Calculated properties

[HISS] HfZrO₄ (hafnium zirconium oxide) (space group Pc, no. 7), complex formed by F on the O site and interstitial H (F_{O}–Hᵢ), O site, 1 Hf + 2 Zr neighbours at a mean 2.11 Å, net moment 1 μB at charge +1 and 0 μB at charge 0, metastable form at charge +1 (remark: one charge is never the lowest (negative U); such values missed their lab check): reorganisation energy λ for q = +1, starting at the q = 0 equilibrium geometry = 1.80 eV, Huang–Rhys factor on the q = +1 potential energy surface, starting from the q = 0 structure = 49, ħΩ (charge +1, +1/0 configuration coordinate) = 34 meV, reorganisation energy λ for q = 0, starting at the q = +1 equilibrium geometry = 2.10 eV, Huang–Rhys factor on the q = 0 potential energy surface, starting from the q = +1 structure = 46, ħΩ (charge 0, +1/0 configuration coordinate) = 42 meV
[rev-vdW-DF2] Ru(0001) surface with a (2×2) overlayer of O in hcp hollows at 0.25 ML coverage, band of the symmetric C-H stretch of CH3 bonded to N (6 modes per cell) at the reacting site after the step Hf(NMe2)4 → Hf(NMe2)3* + NMe2*, in-plane cell area of 1.0 nm² (remark: the product may have lower forms): mean bond length ⟨r⟩ of the stretching bonds = 1.109 Å
[binary-encounter-Bethe (BEB) theory on Hartree-Fock orbitals with an ωB97M-V threshold] gaseous SbH2(NHtBu), name: (tert-butylamido)dihydridoantimony (remark: not checked against measurements): electron collisional ionisation rate coefficient in a Maxwellian plasma with kT_e = 2 eV = 6.4e-16 m³/s, electron collisional ionisation rate coefficient in a Maxwellian plasma with kT_e = 3 eV = 4.5e-15 m³/s, electron collisional ionisation rate coefficient in a Maxwellian plasma with kT_e = 5 eV = 2.7e-14 m³/s, electron collisional ionisation rate coefficient in a Maxwellian plasma with kT_e = 10 eV = 1.3e-13 m³/s
[r2SCAN] amorphous ternary oxide containing indium and gallium in a mole ratio of 2 to 1, In atom (bonded to 6 O at 2.10 to 2.29 Å), defect-free, melt-quenched sample 8 (remark: such values missed their lab check, which had only other elements; a learned potential made the glass): ¹¹⁵In C_Q = 170 MHz, η (EFG) = 0.71
[r2SCAN] Mo₂C (molybdenum carbide) (space group Pbcn, no. 60), Mn on the Mo site (Mn_{Mo}): Bader charge on Mn = 0.82 e, local magnetic moment on Mn = 3.22 μ_B, V_rel = -1.7 Å³, minimum Mn-C distance = 2.07 Å
[PW6B95-D3(BJ)//ωB97X-D3(BJ)] gas-phase CpH elimination InCp + PH₃ → In(PH₂) + HCp: reaction enthalpy ΔH_r (298 K) = 108.8 kJ mol⁻¹
[r2SCAN-D4//ωB97X-D3(BJ)] vapor-phase conversion of Mo(C₆H₆)(CO)₂ into Mo(C₂H₅)(C₆H₆)I(CO)₂ via CH₃CH₂I oxidative addition (remark: the same calculation in ωB97M-V missed its lab check on transition metals' reaction enthalpies; the path may end in a higher isomer of the product): reaction enthalpy ΔH_r (298 K) = -139.8 kJ mol⁻¹
[HSE06] wurtzite AlN (space group P63mc), Sb on N's site, net spin 0 μB at charge 0 and 1 μB at charge -1 (remark: from an extrapolated curve; such values missed their lab check): reorganisation energy λ for q = -1, starting at the q = 0 equilibrium geometry = 1.19 eV, Huang–Rhys factor on the q = -1 potential energy surface, starting from the q = 0 structure = 25
[HSE06 (partly with r2SCAN force constants) + T-matrix and Boltzmann transport] cubic diamond (C), substitutional Ba dopant (Ba_{C}), charge state +2, 2 unpaired electrons, free-carrier scattering neglected, defect concentration 1 × 10²⁰ cm⁻³ (remark: the same calculation in r2SCAN missed its lab check on dopants that give free carriers; leaves out scattering by the defect's spin or reorientation; from a small supercell, whose images affect the defect strongly): average phonon-defect relaxation rate 1/τ at 4 THz, mass mismatch only = 8.9 ns⁻¹, average phonon-defect relaxation rate 1/τ at 6 THz, mass mismatch only = 220 ns⁻¹, average phonon-defect relaxation rate 1/τ at 8 THz, mass mismatch only = 730 ns⁻¹, average phonon-defect relaxation rate 1/τ at 12 THz, mass mismatch only = 96 ns⁻¹, average phonon-defect relaxation rate 1/τ at 16 THz, mass mismatch only = 59 ns⁻¹, average phonon-defect relaxation rate 1/τ at 24 THz, mass mismatch only = 75 ns⁻¹
[r2SCAN with a full core hole] amorphous ternary oxide containing indium and gallium in a mole ratio of 1 to 2, hydroxyl's O at interstitial H (charge +1) (remark: such values missed their lab check; a learned potential made the glass; some sites aren't minima in HSE06; some sites include a lasting rearrangement of the glass): shift in the centre of gravity of the O K-edge absorption with respect to the same atom in the absence of the defect, mean across the 10 sites with 1 In and 1 Ga bonded neighbours = 0.98 eV, shift in the centre of gravity of the O K-edge absorption with respect to the same atom in the absence of the defect, mean across the 4 sites with 1 In and 2 Ga bonded neighbours = 0.88 eV
[B2GP-PLYP-D3(BJ)//ωB97X-D3(BJ)] the gas-phase dissociative ionization e⁻ + Co(CO)2(NO)(PMe3) → Co(CO)2(PMe3)⁺ + NO + 2 e⁻ (remark: not checked against measurements): thermochemical reaction threshold ΔE(0 K) = 7.87 eV
[r2SCAN+rVV10//rev-vdW-DF2] WO₂F₂_ad on the Si termination of tetragonal WSi₂(112) already bearing O adatoms at an areal density of 4.8 nm⁻², in-plane cell area 1.24 nm² (remark: the same calculation in rev-vdW-DF2 missed its lab check on clean surfaces; the surface itself rearranges): ΔE_ads (negative for stable adsorption) = -3.86 eV, ΔΔE_ads vs. clean surface (positive = weaker binding) = -0.39 eV
[RPBE//rev-vdW-DF2] AlH(CH₃) on Al/Co-terminated CoAl(110) with 6.6 preadsorbed CH₃ per nm², in-plane cell area 0.91 nm² (remark: the same calculation in rev-vdW-DF2 missed its lab check on clean surfaces; the layer rearranges into a higher form than its reference, and a lower one may exist): E_f relative to Al(s) and CH₄(g) = -0.04 eV, ΔΔE_ads vs. clean surface (positive = weaker binding) = 1.08 eV
[r2SCAN with HSE06 band edges] MgZn₃Se₄ (magnesium zinc selenide) (space group P-43m, no. 215), Re on the Zn site (Re_{Zn}), ordered alloy (remark: a further charge may be stable; a charge may not be stable): highest stable charge state = 3 e
[TASK] F-decorated O vacancy close to the interface of Al₂O₃ on Ge(001), depth 0.4 Å into a-Al₂O₃ above interface 1, the upper Ge(001) face (remark: one site in one model; a metastable level in HSE06; includes a wider rearrangement of the stack; its depth differs with its charge; the same calculation in HSE06 missed its lab check): trap energy E_T − E_V for the 0/-1 transition, referenced to the Ge valence band = 0.24 eV
[rev-vdW-DF2] substitutional Rh on the Ti site 4.5 Å below the Si-terminated C49-TiSi₂(021) surface, lattice parameters a < c < b (remark: this method missed its lab check on pure metals; the real surface would probably be partly covered by its own adatoms): ΔE_sub (Rh from Rh(s), Ti to Ti(s)) = 1.74 eV
[rev-vdW-DF2] CH₃ adsorbate on the Si-terminated (011) surface of PtSi (axis setting b < a < c) precovered with 5.1 F atoms per nm², in-plane cell area 1.58 nm² (remark: this method missed its lab check on clean surfaces; the surface itself rearranges; the layer rearranges into a higher form than its reference, and a lower one may exist): ΔE_ads (negative for stable adsorption) = -2.14 eV, ΔΔE_ads vs. clean surface (positive = weaker binding) = 0.88 eV
[rev-vdW-DF2] surface reaction Si₃H₈* → SiH₃SiH₂* + SiH₃* over Si-terminated tetragonal MoSi₂(112) pre-covered by 1.8 adsorbed C₆H₆ per square nanometre, in-plane cell area 1.65 nm² (remark: this method missed its lab check on clean surfaces' barriers; an adsorbed state may be short-lived; only an estimate, as no saddle converged): reverse activation barrier from the separately adsorbed products = 1.72 eV
[PBEsol] Ta (space group Im-3m), Re migration by the vacancy mechanism, path: the lowest for long-range travel, on Ta's site, paired with a vacancy of Ta (remark: this method missed its lab check): ΔP_min, lowest principal value of the transition-state elastic dipole tensor less the orientational average of the ground-state one (P > 0 for expansion) = 0.9 eV, intermediate principal value of the saddle-point elastic dipole tensor relative to the orientation-averaged ground state (positive = expansive) = 1.5 eV, max. principal value of the migration dipole tensor, transition state minus orientational average of the ground state (> 0 for expansion) = 1.5 eV
[RPBE] In at the coincidence interface of Mo(110) with Si-terminated 3C-SiC(111), one solute atom per 0.84 nm², matched at 6:5 surface cells, rotated by 19.5°, SiC strained by 2.3% and 0.2% (remark: the same calculation in r2SCAN missed its lab check; an idealized interface, with no sites tried inside the SiC): Rice-Wang change in work of separation per solute atom, solute on the Mo fracture surface (negative if embrittling) = -2.23 eV
[ωB97X-D3(BJ)] reaction of CrO₂Cl₂ with H₂O₂ to form CrO₂(OOH)Cl and HCl in the gas phase: entropy of reaction at 298 K and 1 bar = -11.1 J/(mol K), zero-point vibrational energy contribution to the heat of reaction = -9.6 kJ mol⁻¹
[RPBE on r2SCAN geometries] added Pd atom in a-W₃₆Si₁₄N₅₀, relaxed from the largest voids, site-averaged (remark: the same calculation in r2SCAN missed its lab check; a learned potential made the glass; an estimate, as the glass settled further at some sites; single hops understate the barrier to diffusion): saddle-point energy of the lowest-barrier hop relative to bulk Pd = 1.62 eV
[r2SCAN+rVV10] α-AlF₃(01-12) plus one AlF₃ unit, ligand transfer F* + Al(NMe2)3 → NMe2* + AlF(NMe2)2, which hands NMe2 to the added Al atom (originally bonded to 5 F), surface area of 1.92 nm² per cell (remark: the product has a lower form): new N–Al bond length in the product = 1.75 Å
[PBEsol + Landauer transport] Ta at the Σ17 (530)[001] symmetric tilt grain boundary in bcc Mo, substituting for Mo, 3.46 solute atoms per nm² (remark: the same calculation in r2SCAN missed its lab check on pure metals' clean boundaries; may not be converged): additional specific resistance due to the solute = 0.064 fΩ m², RA = 0.875 fΩ m², electron reflection coefficient R (mean) = 52.0 %, Landauer G/A = 0.5940 ×10¹⁵ S/m²